Calculated properties

rVV10 predicts that C6H10Cl4N4Sn (space group P-1) (remark: without LO-TO splitting) has a maximum zone-center phonon frequency (no LO-TO splitting) of 3211 cm-1.